Calculated properties

We ran RPBE on Th at the Σ3 (111)[1-10] symmetric tilt grain boundary in fcc Ir (one solute atom per 0.77 nm²) (remark: the same calculation in r2SCAN missed its lab check) and found that its energy change on moving the solute from a substitutional site in bulk Ir to the most stable segregation site is -0.18 eV.